Calculated properties

| Compound | Space group | System | Functional | Calculated E_gap [eV] |
|---|---|---|---|---|
| orthorhombic C5H12Cl2N2Pd | P2_12_12_1, No. 19 | 1.5 GPa | hybrid DFT (HSE06) | 3.8 |
| trigonal Sn3SeTe2 | P-3m1, No. 164 | uniaxial strain ∥ [0001]: +0.5% | WC | 0.0 |